Relaxed structures from a DFT study of the reaction Si2H6* → SiH3SiH2* + H* on Si-terminated PtSi(011) (axes b < a < c) precovered with 3.8 CH2CHCH2 per nm²

They can include metastable forms and reference structures, such as a clean host or a free molecule. Learned potentials proposed many of the starting structures, and made any amorphous part.

A slab (C18H30Pt48Si48), relaxed in rev-vdW-DF2 with the first 48 atoms held:
144
Lattice="13.2958 0 0 -5.9615 11.8844 0 0 0 27.5" pbc="T T F"
Si 6.135 1.099 6
Si 12.101 1.52 6
Si 1.321 4.07 6
Si 7.286 4.491 6
Si -3.494 7.041 6
Si 2.472 7.462 6
Si 4.988 10.012 6
Si -2.342 10.433 6
Pt 3.877 0.831 6.859
Pt 8.06 2.352 6.859
Pt -0.938 3.802 6.859
Pt 3.245 5.323 6.859
Pt 7.544 6.773 6.859
Pt -1.569 8.294 6.859
Pt 2.729 9.744 6.859
Pt 6.912 11.265 6.859
Pt 10.164 0.376 7.21
Pt 1.167 1.826 7.21
Pt 5.35 3.347 7.21
Pt 9.648 4.797 7.21
Pt 0.535 6.318 7.21
Pt 4.834 7.768 7.21
Pt -4.279 9.289 7.21
Pt 0.019 10.739 7.21
Si 7.906 0.108 8.069
Si 10.422 2.658 8.069
Si 3.091 3.079 8.069
Si 5.607 5.629 8.069
Si -1.723 6.051 8.069
Si 0.793 8.601 8.069
Si 6.758 9.022 8.069
Si -4.021 11.572 8.069
Si 4.608 0.151 9.099
Si 7.124 2.701 9.099
Si -0.206 3.122 9.099
Si 2.31 5.672 9.099
Si 8.275 6.093 9.099
Si -2.505 8.643 9.099
Si 3.461 9.065 9.099
Si 5.977 11.615 9.099
Pt 0.567 0.984 9.958
Pt 4.866 2.433 9.958
Pt 9.049 3.955 9.958
Pt 0.051 5.405 9.958
Pt 4.234 6.926 9.958
Pt 8.533 8.376 9.958
Pt -0.58 9.897 9.958
Pt 3.719 11.347 9.958
Pt -2.693 6.403 10.247
Pt 6.936 0.469 10.278
Pt 11.181 1.955 10.256
Pt 2.121 3.436 10.277
Pt 6.364 4.925 10.254
Pt 1.549 7.904 10.26
Pt 5.792 9.379 10.253
Pt -3.265 10.877 10.253
Si 2.85 1.295 11.082
Si 8.938 1.642 11.085
Si -1.943 4.251 11.085
Si 4.124 4.608 11.081
Si 6.534 7.226 11.088
Si -0.707 7.593 11.082
Si 1.703 10.211 11.085
Si 7.774 10.572 11.092
Si -0.431 1.177 12.312
Si 5.522 1.616 12.294
Si 8.027 4.144 12.299
Si 0.72 4.559 12.277
Si 3.224 7.101 12.288
Si 9.189 7.545 12.274
Si -1.564 10.082 12.292
Si 4.358 10.541 12.291
Pt 10.517 0.977 13.036
Pt 5.702 3.933 13.042
Pt 10.026 5.327 12.974
Pt 0.896 6.883 13.01
Pt 5.196 8.306 12.989
Pt -3.92 9.872 12.989
Pt 3.594 0.389 13.15
Pt 1.547 2.359 13.103
Pt 0.396 11.287 13.101
Pt 7.813 1.859 13.172
Pt -1.218 3.371 13.205
Pt 3.007 4.813 13.171
Pt 7.25 6.341 13.2
Pt -1.826 7.785 13.204
Pt 2.432 9.302 13.157
Pt 6.635 10.762 13.212
Si 1.334 0.103 14.099
Si 3.819 2.687 14.133
Si 9.781 3.123 14.107
Si -0.973 5.662 14.086
Si 4.96 6.087 14.106
Si 7.503 8.639 14.075
Si 0.178 9.021 14.096
Si 2.673 11.621 14.116
C -1.639 7.666 15.525
C 6.859 10.639 15.532
H -2.683 7.836 15.813
C -0.693 8.824 15.797
H 5.818 10.813 15.821
C -5.487 11.788 15.798
H 7.364 4.046 15.899
C -1.124 6.276 15.879
C 7.364 9.244 15.875
H 5 0.41 15.978
H -0.074 0.842 15.981
C 4.227 2.464 16
C 9.438 3.329 15.984
C 4.652 6.228 15.993
H 2.461 6.447 15.995
H -1.257 9.757 15.967
C 3.041 11.347 15.983
H 5.223 2.928 16.125
H 3.42 10.312 16.051
H 9.813 0.145 16.29
H 9.167 2.315 16.324
C 8.35 4.29 16.314
H 4.671 5.181 16.347
H -1.871 5.686 16.427
H -0.176 6.28 16.439
H 5.525 6.738 16.434
C 3.381 6.892 16.395
H 6.61 8.658 16.423
H 8.311 9.238 16.436
C 4.264 1.052 16.474
H 10.391 3.608 16.465
H 3.495 3.06 16.571
H -0.011 8.651 16.648
H 0.965 10.899 16.559
H -4.783 11.61 16.626
C 1.822 11.53 16.821
C 8.489 5.411 17.032
H 7.641 6.07 17.223
C 3.296 7.976 17.174
C 3.494 0.545 17.443
H 2.334 8.42 17.437
H 9.448 5.705 17.465
H 4.187 8.454 17.591
C 7.646 0.52 17.824
H -2.381 11.384 17.75
H 2.76 1.159 17.972
H 8.467 1.171 18.137
H 6.706 0.613 18.369
